## Zn2As2O7 [C2/m], +1.2% biaxial strain in the (010) plane
PBE+D3(BJ) results
directionally averaged hole effective mass (harmonic mean): 1.732 m_0

## Mo2S3Te, sheet
PBEsol results
directionally averaged hole effective mass (harmonic mean): 1.834 m_0

## ScIn2BN4 [C2/m]
r2SCAN results
remark: doubtful
directionally averaged hole effective mass (harmonic mean): 0.685 m_0

## LuCaNa3Se4 [No. 215]
PBEsol results
directionally averaged hole effective mass (harmonic mean): 1.095 m_0
Hill shear modulus: 10.01 GPa
Hill-averaged Young's modulus: 27.54 GPa
single-crystal elastic constant C11: 50.75 GPa
single-crystal elastic constant C12: 29.82 GPa

## lanthanum orthoniobate [No. 88], ε_biax = +2% in the (001) plane
PBEsol results
remark: doubtful
directionally averaged hole effective mass (harmonic mean): 2.165 m_0

## Ga2InAlO6 [No. 164], ε_biax = +0.75% in the (10-10) plane
PBE results
remark: doubtful
directionally averaged hole effective mass (harmonic mean): 1.623 m_0

## KO3Br [No. 160]
PBEsol results
directionally averaged hole effective mass (harmonic mean): 1.284 m_0

## scandium orthotantalate [No. 119], +3% [100] uniaxial strain, lateral dimensions fixed
r2SCAN results
directionally averaged hole effective mass (harmonic mean): 2.311 m_0
axial stress under uniaxial loading (tensile positive): 10.67 GPa

## ZnMgSi2O6 [No. 146]
PBEsol results
remark: doubtful
directionally averaged hole effective mass (harmonic mean): 2.093 m_0

## Al2GaB2N5 [No. 8], -1% [001] uniaxial strain
PBEsol results
remark: doubtful
directionally averaged hole effective mass (harmonic mean): 0.853 m_0

## NbBiSn2O6 [No. 25]
r2SCAN+rVV10 results
remark: doubtful
directionally averaged hole effective mass (harmonic mean): 1.710 m_0

## Ge2SeTe, ultrathin sheet
LDA results
directionally averaged hole effective mass (harmonic mean): 0.068 m_0

## Al2ScYN4 [No. 123]
r2SCAN results
directionally averaged hole effective mass (harmonic mean): 0.334 m_0

## Mg2Cd3O5 [Imm2], on the lattice of Mg2Zn3O5
PBEsol results
directionally averaged hole effective mass (harmonic mean): 1.434 m_0

## SnGeO2 [No. 8]
LDA results
directionally averaged hole effective mass (harmonic mean): 1.079 m_0

## AlB3N4 [Imm2]
r2SCAN+D3(BJ) results
remark: doubtful
directionally averaged hole effective mass (harmonic mean): 1.133 m_0

## zirconium orthosilicate [No. 113], at 2.5 GPa
PBE results
directionally averaged hole effective mass (harmonic mean): 2.224 m_0

## Al2BiLaO6 [No. 164], lattice fixed to that of LaYAl2O6
r2SCAN results
directionally averaged hole effective mass (harmonic mean): 1.998 m_0

## TiSi2C3 [No. 36]
GLLB-SC results
remark: doubtful
directionally averaged hole effective mass (harmonic mean): 3.135 m_0

## Ge8Se3Te5 [Cm]
r2SCAN results
remark: doubtful
directionally averaged hole effective mass (harmonic mean): 0.243 m_0

## Al2B3N4P [No. 44], +2.25% [001]/[100] shear strain
revTPSS results
remark: doubtful
directionally averaged hole effective mass (harmonic mean): 0.403 m_0

## Zr2HfGeO8 [No. 115], at 10 GPa
GLLB-SC results
remark: doubtful
directionally averaged hole effective mass (harmonic mean): 1.603 m_0

## Ca4PSbO [No. 107], ε_biax = +1.6% in the (001) plane
LDA results
directionally averaged hole effective mass (harmonic mean): 0.321 m_0

## ZrAl2SrO6 [No. 155]
SCAN results
remark: doubtful
directionally averaged hole effective mass (harmonic mean): 1.940 m_0

## Sn3TeSe3S2 [No. 146]
PBEsol results
directionally averaged hole effective mass (harmonic mean): 0.606 m_0

## Mo3WS4Se4 [No. 6], +2% equibiaxial strain in (001), other strain components zero
PBE results
directionally averaged hole effective mass (harmonic mean): 0.804 m_0

## HfGeSi2O8 [No. 156]
SCAN results
directionally averaged hole effective mass (harmonic mean): 1.994 m_0

## Zn2MgCdSe4 [No. 111], ε_biax = +2.4% in the (110) plane
PBE+D3(BJ) results
directionally averaged hole effective mass (harmonic mean): 0.255 m_0

## NaCrSe2 [R-3m], +0.75% uniaxial strain along [1-100]
LDA results
remark: doubtful
directionally averaged hole effective mass (harmonic mean): 2.761 m_0

## Zn5MgO6 [No. 8], -2.25% equibiaxial strain in (001), other strain components zero
PBEsol results
directionally averaged hole effective mass (harmonic mean): 0.631 m_0
energy relative to the unstrained structure: 12.61 meV per atom
average of the two in-plane principal stresses (tension taken as positive): -7.636 GPa

## Hf2ZrS6, ultrathin sheet
PBEsol results
directionally averaged hole effective mass (harmonic mean): 0.239 m_0

## Ge2Y2O5 [P-3m1]
rVV10 results
directionally averaged hole effective mass (harmonic mean): 1.815 m_0